Crystal & Case & Method & Remark & Result \\
\hline
bare Rh(111) & C atom (bonded to 3 H and N; one of 8 alike) of intact adsorbed Zr(NMe2)4, coverage 1.01 per nm² & PBEsol ΔSCF on r²SCAN+rVV10 geometries & not checked against measurements & C 1s core-level shift with respect to C bound to 3 H and N in gaseous TDMAZ after adding the adsorbate-free surface's work function -0.26 eV \\
α-cristobalite SiO$_2$(101) hydroxylated with 4.9 single silanols per nm², with Cl in place of 3.7 OH per nm² & 1.63 nm² cell & HSE06//r²SCAN+rVV10 & - & valence band edge of the slab, referenced to the vacuum level -9.24 eV; lowest empty electronic level of the slab, measured from vacuum -1.51 eV \\
product complex of the gas-phase silylation Ni(CH2CHCH2)Cp + SiH4 → Ni(SiH3)Cp + CH3CHCH2 & singlet & ωB97X-D3(BJ) & - & Ni–C separation for the bond that undergoes scission in the reaction 1.97 Å; Mayer bond order for the nickel–carbon bond that undergoes cleavage in the reaction 1.33; H–Si separation for the bond that undergoes scission in the reaction 4.23 Å; Mayer bond order for the hydrogen–silicon bond that undergoes cleavage in the reaction 0.00; Ni–Si distance (bond formed in the reaction) 2.20 Å; MBO of the Ni–Si bond that forms in the reaction 0.85 \\
monoclinic HfO$_2$ & point defect Mg$_{\mathrm{Hf}}$, net spin 2 μB at charge +2 and 1 μB at charge +1 & DD-r²SCAN & the same atoms are lower as another defect; from an extrapolated curve; such values missed their lab check & E(q = +2, R$_{eq}$ of q = +1) − E(q = +2, R$_{eq}$ of q = +2) 1.18 eV; Huang–Rhys factor on the q = +2 potential energy surface, starting from the q = +1 structure 38 \\
gas-phase dissociative ionization e⁻ + Ti(NMe2)2(OH)2 → Ti(NMe2)(OH)2⁺ + NMe2 + 2 e⁻ & - & r²SCAN-D4//ωB97X-D3(BJ) & not checked against measurements & thermochemical threshold E$_{th}$(0 K) 9.44 eV \\
dissociation of adsorbed RuH$_2$(PF$_3$)$_2$ into adsorbed RuH(PF$_3$)$_2$ and H on Ru(0001) & - & harmonic transition-state theory on optB88-vdW//rev-vdW-DF2 & the same calculation in rev-vdW-DF2 missed its lab check on barriers; a ligand is bound by another atom than usual & log10 of the forward rate constant in s⁻¹ at 200 °C 11.7; log10 of the forward rate constant in s⁻¹ at 300 °C 12.0; log10 of the forward rate constant in s⁻¹ at 400 °C 12.2 \\
gaseous SeH(NCO) & name: hydrido(isocyanato)selenium & binary-encounter-Bethe (BEB) theory on Hartree-Fock orbitals with an ωB97M-V threshold & not checked against measurements & rate coefficient for ionization by electron impact (Maxwell–Boltzmann distribution, k_BT_e = 2 eV) 2.5e-16 m³/s; rate coefficient for ionization by electron impact (Maxwell–Boltzmann distribution, k_BT_e = 3 eV) 1.8e-15 m³/s; rate coefficient for ionization by electron impact (Maxwell–Boltzmann distribution, k_BT_e = 5 eV) 1.1e-14 m³/s; rate coefficient for ionization by electron impact (Maxwell–Boltzmann distribution, k_BT_e = 10 eV) 5.5e-14 m³/s \\
diamond cubic Si & point defect Mn$_{\mathrm{Si}}$, charge -2, spin 5/2, about Td symmetry, nucleus: Si with 4 Si at 2.35 to 2.36 Å, 7.71 Å from the atom with the most spin, mean of 12 alike & PBEsol on HSE06 geometries & - & atomic spin population (Voronoi partitioning) 0.010 electrons \\
bare RuAl(110) surface & C atom (bonded to 2 O, and to Ru of the surface) of intact adsorbed CO2, coverage 1.00 per nm² & RPBE ΔSCF on r²SCAN+rVV10 geometries & not checked against measurements & ΔBE(C 1s) vs. C bonded to 2 O in gas-phase CO$_2$, after adding the work function Φ of the adsorbate-free surface -5.73 eV \\
pristine mixed-dimer-terminated InP(001)-2×4 & neutral Bi atom on P's site, 2.77 nm² cell & r²SCAN+rVV10 & - & average distance from the bismuth atom in the uppermost atomic layer to the host atoms bonded to it 2.92 Å; avg. Bi-host bond length (Bi in atomic layer 3) 2.92 Å; mean length of the Bi atom's bonds to the host (in the fifth atomic layer) 2.83 Å; mean length of the Bi atom's bonds to the host (in the seventh atomic layer) 2.80 Å \\
the gas-phase dissociative ionization e⁻ + W(NH2) → W + NH2⁺ + 2 e⁻ & - & ωB97M-V//ωB97X-D3(BJ) & not checked against measurements; includes a large, rough spin-orbit shift; a ground state's spin is unsure & thermochemical threshold E$_{th}$(0 K) 15.08 eV \\
gas-phase dissociation ZnCl(NEt2) → ZnCl + NEt2 & - & PBE0-D3(BJ)//ωB97X-D3(BJ) & not checked against measurements & bond dissociation energy at 0 K 2.81 eV \\